{"compound": "Al(C₂H₅)₂Br* on Al/Sc-terminated Al₃Sc(111)", "method": "detailed balance with unit sticking on rev-vdW-DF2", "remark": "this method missed its lab check on binding energies; some starts fell apart, so it may be short-lived", "log10(k_d/s⁻¹) for desorption at 200 °C": -0.6, "log10(k_d/s⁻¹) for desorption at 300 °C": 2.5, "log10(k_d/s⁻¹) for desorption at 400 °C": 4.6}
{"compound": "Cu", "space_group": "Fm-3m", "system": "cleavage through a sheet of interstitial H in the (110) plane, 2.77 H per nm² or 1 per 4 primitive cells of the plane, neutral cell, cut between atomic planes 1.26 Å apart", "method": "r2SCAN", "tensile stress across the cleavage plane when rigidly opened by 0.25 Å [GPa]": 16.9, "tensile stress across the cleavage plane when rigidly opened by 0.45 Å [GPa]": 21.1, "tensile stress across the cleavage plane when rigidly opened by 0.56 Å [GPa]": 21.5, "tensile stress across the cleavage plane when rigidly opened by 0.65 Å [GPa]": 21.2, "tensile stress across the cleavage plane when rigidly opened by 0.9 Å [GPa]": 19.0, "tensile stress across the cleavage plane when rigidly opened by 1.4 Å [GPa]": 13.1}
{"compound": "gaseous ZrCl4", "method": "ωB97X-D3(BJ)", "dipole moment μ [D]": 0.01}
{"compound": "Pca2₁ ZrO₂ with 6.25% Sc on cation sites, compensated by vacancies on 1.56% of O sites", "system": "(111) film at +3% biaxial strain, one quasi-random Zr30Sc2O63 cell, single domain, axis 1 the long one and 3 along the polarization as counted from fluorite", "method": "LDA", "remark": "not checked against measurements", "stiffness coefficient C44 [GPa]": 58, "stiffness coefficient C55 [GPa]": 26, "stiffness coefficient C66 [GPa]": 60}
{"compound": "interstitial H in a non-crystalline In-Ga-Zn mixed oxide (In:Ga:Zn = 2:2:1 by moles of metal)", "system": "168-atom sample no. 6, Fermi level at the conduction band minimum, against ½H2", "method": "HISS", "remark": "a learned potential made the glass; the activation energy is too high, to judge by measurements; corrected for the glass's own relaxation", "E_form,min + E_mig (long-range), charge +1 [eV]": 0.51}
{"compound": "wurtzite cadmium sulfide", "system": "interstitial sodium atom (Naᵢ), in the growth that favours it most, with chemical potentials relative to the elements of -1.24 eV for Na", "method": "r²SCAN+rVV10 with HSE06 band edges", "remark": "a lower state may be missing; not checked against measurements", "formation energy E_f of the defect with charge +1 for a Fermi level at the top of the valence band [eV]": -1.30, "midgap formation energy [eV]": -0.18}
{"compound": "Si(100)-(2×1), with one Cl on each dimer atom", "system": "etch step (*Ge)2(*GeCl)SiCl + HCl(g) → (*Ge)(*GeCl)SiCl2 + *GeH (HCl breaking the Si-Ge back bond; Ge in place of three of the site's Si neighbours), 1.18 nm² cell", "method": "r²SCAN+rVV10", "ZPE correction to E_a (adsorbed state → TS) [eV]": -0.06, "zero-point correction to the barrier measured from the separated reactants [eV]": -0.03, "ΔZPE_ads (before reaction) [eV]": 0.03, "ΔE_ZPE for forming the product from the separated reactants [eV]": 0.05}
{"compound": "gas-phase dissociation AcOEt → CH3CHOC(O)CH3 + H", "system": "parent molecule: ethyl acetate", "method": "r²SCAN-D4//ωB97X-D3(BJ)", "remark": "not checked against measurements", "bond cleavage energy at 0 K [eV]": 3.86}
{"compound": "a-SiO₂ with a surface OH coverage of 4.1 per nm²", "system": "reaction [C4H9O3P]H* + Hf(NEtMe)4 → [C4H9O3P]Hf(NEtMe)3* + HNEtMe (Hf(NEtMe)4 = tetrakis(ethylmethylamido)hafnium) at a full inhibitor layer of butylphosphonic acid (bound by BuPO3H2 + OH* → PC4H10O3* + H2O; 3.4 per nm²), 1.45 nm² cell, gas at 10 Pa", "method": "transition-state theory on r²SCAN+rVV10", "remark": "not checked against measurements; from a constrained structure, not a true saddle; one patch of a glass that a learned potential made; the slab has a lower form; the top may be a constrained point on the way into the layer; with estimated vibrations", "Arrhenius activation energy referenced to the adsorbed state at 250 °C [eV]": 0.62, "log10 of the pre-exponential factor for the reaction from the adsorbed state in s⁻¹ at 250 °C": 9.1, "base-10 logarithm of the unimolecular rate constant from the adsorbed state in s⁻¹ at 250 °C": 3.1, "log10 of the reaction probability per surface collision at 250 °C": -9.2}
{"compound": "gaseous TaF4Cl", "system": "name: chlorotetrafluorotantalum", "method": "binary-encounter-Bethe (BEB) theory on Hartree-Fock orbitals with an ωB97M-V threshold", "remark": "not checked against measurements; Hartree-Fock's electronic state may differ from DFT's", "total electron-impact ionization cross section at 15 eV [Å²]": 0.188, "total electron-impact ionization cross section at 20 eV [Å²]": 1.24, "total electron-impact ionization cross section at 30 eV [Å²]": 4.25, "total electron-impact ionization cross section at 50 eV [Å²]": 7.43, "total electron-impact ionization cross section at 70 eV [Å²]": 8.74, "total electron-impact ionization cross section at 100 eV [Å²]": 9.31}
{"compound": "gas-phase dissociative ionization e⁻ + Hf(OEt)4 → Hf(OEt)3⁺ + OEt + 2 e⁻", "method": "r²SCAN-D4//ωB97X-D3(BJ)", "remark": "not checked against measurements; a structure keeps a stray imaginary mode", "thermodynamic energy threshold E_thr at 0 K [eV]": 10.66}
{"compound": "hydroxylated anatase TiO₂(001) with 4.7 terminal OH/nm²", "system": "etch step HBr(g) → Br (on 1 Ti) + H (on 1 O) (HBr splitting its H-Br bond, starting over Ti and O), 1.28 nm² cell", "method": "RPBE//r²SCAN+rVV10", "remark": "not checked against measurements", "binding energy of the reactant on the surface before reaction (negative if bound) [eV]": 0.11, "ΔE from the separated reactants to the product [eV]": 0.18}
{"compound": "reaction MoO(acac)2(OH)* + H* → MoO(acac)2* + H2O* on Mo(110)", "system": "acac: acetylacetonate", "method": "RPBE//rev-vdW-DF2", "remark": "this method puts whole depositions too far uphill", "Δ_rE for separately adsorbed species [eV]": 0.48}
{"compound": "rhombohedral Al₅Mo", "space_group": "R-3c", "system": "randomly placed Mo vacancies, 6.2 per 100 lattice sites, or 38% of the Mo sites", "method": "r²SCAN on PBEsol geometries", "density of states at the Fermi level [states/(eV atom)]": 0.31}
{"compound": "β-silicon nitride", "system": "hydrogen-oxygen pair (Hᵢ–Oᵢ), net spin 0 μB at charge +1 and 1 μB at charge 0", "method": "HISS", "remark": "one charge is never the lowest (negative U)", "mass-weighted structural difference ΔQ = (Σ m_i ΔR_i²)^½ between charge states +1 and 0 [amu^½ Å]": 2.60, "largest single-atom relaxation between charge states +1 and 0 [Å]": 0.45}
{"compound": "orthorhombic Pt₂Al", "space_group": "Pmma", "system": "r2SCAN structure, axes b < c < a", "method": "r²SCAN + SOC + Boltzmann transport with a constant relaxation time", "remark": "the same calculation in r2SCAN missed its lab check on Hall coefficients for a constant mean free path; the mean Hall coefficient's sign depends on the scattering that is assumed", "ordinary low-field Hall coefficient R_H for B ∥ a at 295 K (negative for electrons) [×10⁻¹⁰ m³/C]": -4.53, "295 K ordinary Hall coeff. (low field, B along b, − for electrons, + for holes) [×10⁻¹⁰ m³/C]": -10.9, "low-field ordinary Hall coefficient R_H at 295 K for B ∥ c [×10⁻¹⁰ m³/C]": 9.12, "directional mean of the ordinary Hall coefficient for ω_cτ ≪ 1 at 295 K (R_H < 0 for electrons) [×10⁻¹⁰ m³/C]": -2.10}
{"compound": "decomposition of adsorbed CHCHCHCHC to adsorbed CHCHCHC and adsorbed CH on Al/Rh-terminated RhAl(110)", "method": "rev-vdW-DF2", "d(C–C) at the saddle point for the bond being cleaved [Å]": 2.39, "absolute value of the transition-state imaginary frequency, frozen slab [1/cm]": 183, "total net Bader charge of the adsorbed species in the TS geometry [e]": -1.83, "ΔZPE‡ (forward) [eV]": -0.07}
{"compound": "bare (0001) face of ruthenium", "system": "inhibitor layer of 1,2-ethanedithiol (bound by ethanedithiol → C2H5S2* + ½ H2), 1.57 nm² cell, 0.6 molecules per nm²", "method": "r²SCAN+rVV10", "work function Φ [eV]": 4.16}
{"compound": "bond-breaking attack of water aided by F⁻ on the Si–Si bond of the Si model cluster SiH(SiH₃)₂-SiH₃ in aqueous solution", "system": "3 further explicit waters, etchant at 1 mol/L, associative path", "method": "PBE0-D3(BJ)/SMD//B3LYP-D4", "remark": "this method missed its lab check", "ΔG of the reactant complex vs. separated reactants (25 °C) [kJ mol⁻¹]": 30.0, "ΔG‡(TS1) relative to separated reactants (Si–O formation + 2 H transfers, 25 °C) [kJ mol⁻¹]": 108.8, "relative free energy ΔG of the adduct IM1 at 25 °C (separated reactants taken as zero) [kJ mol⁻¹]": 94.5, "ΔG‡ of TS2 (Si–Si scission, 25 °C) measured from the separated reactants [kJ mol⁻¹]": 121.3, "second-intermediate free energy referenced to the free reactants (bond broken, entering group bonded to the centre, 25 °C) [kJ mol⁻¹]": 109.7, "TS3 Gibbs energy vs. free reactants (3 H transfers, 25 °C) [kJ mol⁻¹]": 106.2}
{"compound": "gas-phase reaction SnCl3(OtBu) → SnCl3 + OtBu", "method": "a collision-limit estimate on ωB97M-V//PBE0-D3(BJ)", "remark": "not checked against measurements", "log₁₀ of the upper-bound high-pressure-limit rate coefficient in s⁻¹ at 200 °C": -14.7, "log₁₀ of the upper-bound high-pressure-limit rate coefficient in s⁻¹ at 300 °C": -8.7, "log₁₀ of the upper-bound high-pressure-limit rate coefficient in s⁻¹ at 400 °C": -4.5}
{"compound": "4H-silicon carbide", "space_group": "P6₃mc", "system": "interstitial titanium atom (Tiᵢ), 4H polytype, charge +2, spin 1, about C3v symmetry, nucleus: C with 4 Si at 1.85 to 1.89 Å, 3.96 Å from the atom with the most spin, mean of 3 alike", "method": "r²SCAN on HSE06 geometries", "remark": "in a test radical the isotropic part was over 25% off the all-electron value", "carbon-13 contact hyperfine coupling [MHz]": 8.26, "axial component b of the carbon-13 hyperfine tensor (A∥ = a + 2b) [MHz]": 0.71}
{"compound": "gas-phase reaction Zr(iPr)(OMe)3 → Zr(OMe)3 + iPr", "method": "a collision-limit estimate on CCSD(T)//PBE0-D3(BJ)", "remark": "not checked against measurements", "log₁₀ of the upper-bound high-pressure-limit rate coefficient in s⁻¹ at 200 °C": -8.9, "log₁₀ of the upper-bound high-pressure-limit rate coefficient in s⁻¹ at 300 °C": -3.8, "log₁₀ of the upper-bound high-pressure-limit rate coefficient in s⁻¹ at 400 °C": -0.2}
{"compound": "monoclinic hafnium oxide", "system": "fluorine-nitrogen pair (F_O–Nᵢ), charge +1, spin 1/2, on the O site with 3 Hf at a mean 2.08 Å, about C1 symmetry, nucleus: O with 4 Hf at 2.13 to 2.27 Å, 2.77 Å from the atom with the most spin", "method": "HSE06", "remark": "this charge is never the stable one", "¹⁷O isotropic hyperfine coupling constant [MHz]": -14.2, "anisotropic ¹⁷O hyperfine coupling constant b (A∥ = a + 2b) [MHz]": -4.54, "e²qQ/h for ¹⁷O [MHz]": -0.86, "asymmetry of the EFG tensor": 0.52, "net spin within the atom's Voronoi cell [electrons]": 0.027, "s-orbital spin population in the atom's PAW sphere [electrons]": 0.002}
{"compound": "cubic CoSi₂ (cobalt disilicide)", "space_group": "Fm-3m", "system": "free-standing 0.92 nm thick (111) film, 9 atomic layers, both faces Si-terminated and cut 0.77 Å above the next Co layer, 300 K, current along [1-21]", "method": "r2SCAN", "remark": "not checked against measurements", "ballistic conductance per unit width [G₀/nm]": 11.8, "Sharvin conductance per unit cross section G_Sh/A [×10¹⁵ S/m²]": 0.992, "ballistic conductance per unit area normalised by its bulk value": 1.22, "conductivity normalised by its bulk value at the same constant τ": 0.778}